First-principles data

Compound; Case; Theory; Monoclinic angle β [°]; Volume/cation [Å3]
monoclinic (P21/c) Hf0.5Zr0.5O2 with Sr on 3.12% of the cation sites and compensating vacancies on 1.56% of the O sites; stress-free, one quasi-random Zr16Hf15SrO63 cell; r²SCAN+rVV10; 99.1; 34.91